First-principles data

Q: What does DFT (PBE) give for KNaCdTe₂ (C2/m)?
A: The net magnetic moment is 0.00 μB/atom.

Task: estimate the r2SCAN meta-GGA result for Na₂SiB₃ (R-3m).
Answer: net magnetic moment 0.00 μB/atom

Q: What does r²SCANh give for VF₄ (P2₁/c)?
A: The net magnetic moment is 0.00 μB/atom.

Q: What does DFT (PBE) give for LaGeTaO₆ (P312)?
A: The net magnetic moment is 0.00 μB/atom.

Q: What does r²SCAN+rVV10 give for RbNi₂P₂ (I4/mmm)?
A: The net magnetic moment is 0.00 μB/atom.

Q: What does r²SCAN+U give for NiMn2TcO6 (P21/c)?
A: The net magnetic moment is 0.90 μB/atom.

Task: estimate the r2SCAN meta-GGA result for NaTl₂AlF₆ (Fm-3m).
Answer: net magnetic moment 0.00 μB/atom

Q: What does r²SCAN+U give for VClF₂ (Cc)?
A: The net magnetic moment is 0.50 μB/atom.

Task: estimate the r2SCAN meta-GGA result for VW₈ (I4/mmm).
Answer: net magnetic moment 0.00 μB/atom

Task: estimate the DFT (PBE) result for Mo₂C (P-3m1).
Answer: net magnetic moment 0.00 μB/atom

Task: estimate the r2SCAN meta-GGA result for K₂PtTe (Cmcm).
Answer: net magnetic moment 0.00 μB/atom

Q: What does r²SCAN+U give for Cs2TlNiF6 (R-3m)?
A: The net magnetic moment is 0.00 μB/atom.

Q: What does r²SCAN+rVV10 give for KOsO₂F₂ (C222₁)?
A: The net magnetic moment is 0.00 μB/atom.

Task: estimate the DFT (PBE) result for NdIr₄B₄ (P4₂/n) (remark: 4f moments left out).
Answer: net magnetic moment 0.00 μB/atom

Task: estimate the r2SCAN meta-GGA result for Mn2Fe2Cu (P4/mmm).
Answer: net magnetic moment 1.01 μB/atom

Q: What does DFT (PBE) give for NiFeCl4 (Imma)?
A: The net magnetic moment is 1.00 μB/atom.